TaAs2 (No. 139) by hybrid DFT (HSE06) -> calculated band gap 0.00 eV
TiSnS4 (No. 14), (001) slab, 6.1 Å film by hybrid DFT (HSE06) (remark: doubtful: the cells may differ in a second way, such as a distortion that only some of them made, so their differences needn't come from the stated change) -> calculated band gap 1.84 eV